K2ZrTaO6 in Fm-3m, neutral interstitial nitrogen atom, 30 atoms/cell by DFT-r2SCAN -> displacement d_max of the most displaced host atom 0.466 Å
ordered Ta0.5Nb1.5CN in P-6m2, neutral interstitial oxygen atom, 32 atoms/cell by DFT-r2SCAN -> displacement d_max of the most displaced host atom 0.247 Å
PuPd2Si2 in Fmmm, neutral N interstitial, 30-atom cell by DFT-PBEsol -> displacement d_max of the most displaced host atom 0.469 Å
BaSn2O3 in Pca21, neutral vacancy on the oxygen sublattice (site 3 of 3), 24 atoms/cell by DFT-PBEsol -> displacement d_max of the most displaced host atom 0.231 Å
RbAgSiF6 in P312, neutral H interstitial, 27-atom cell by DFT-r2SCAN -> displacement d_max of the most displaced host atom 0.968 Å
Fr4AuCl3 in Cmmm, neutral Au interstitial, 32-atom cell by DFT-r2SCAN -> displacement d_max of the most displaced host atom 0.530 Å
Hf2ZrS4Se2 in P3m1, neutral interstitial sulfur, 36 atoms/cell by r2SCAN+D3(BJ) -> displacement d_max of the most displaced host atom 1.054 Å
InCr4CoSe8 in F-43m, neutral interstitial copper atom, 28 atoms/cell by DFT-PBEsol -> displacement d_max of the most displaced host atom 0.203 Å
BaLa2Pt in R-3m, neutral H interstitial, 28-atom cell by DFT-r2SCAN -> displacement d_max of the most displaced host atom 0.189 Å
YIr3 in C2/m, neutral interstitial hydrogen atom, 36 atoms/cell by DFT-PBEsol -> displacement d_max of the most displaced host atom 0.146 Å
Si7C3 in I-4m2, neutral vacancy on the silicon sublattice (site 3 of 4), 50 atoms/cell by DFT-r2SCAN -> displacement d_max of the most displaced host atom 2.187 Å
SrMgCu2Si2 in P-3m1, neutral interstitial hydrogen atom, 24 atoms/cell by DFT-r2SCAN -> displacement d_max of the most displaced host atom 0.224 Å
In2AlSb3 in Pmmn, neutral interstitial fluorine atom, 24 atoms/cell by DFT-PBEsol -> displacement d_max of the most displaced host atom 0.543 Å
TiSi in Cmcm, neutral interstitial oxygen atom, 24 atoms/cell by DFT-r2SCAN -> displacement d_max of the most displaced host atom 0.171 Å
Hf5VC2N4 in P3m1, neutral vacancy on the nitrogen sublattice (site 3 of 4), 48 atoms/cell by DFT-r2SCAN (remark: doubtful: the cells may differ in a second way, such as a distortion that only some of them made, so their differences needn't come from the stated change) -> displacement d_max of the most displaced host atom 0.150 Å
Ti2CoCu3Al2 in Pm, neutral titanium on the aluminum site (5-fold site), 32 atoms/cell by DFT-r2SCAN -> displacement d_max of the most displaced host atom 0.120 Å